Simulation summary

According to r2SCAN+rVV10 shifted to the HSE06 gap, C7H14N4O3 (P-1) has a refractive index extrapolated to infinite wavelength of 1.68, a high-frequency relative permittivity of 2.84, an optical constant n at 589 nm of 1.71, a Δn(λ → ∞) of 0.300, an optical birefringence at 589 nm of 0.325 and an Abbe coefficient of 30.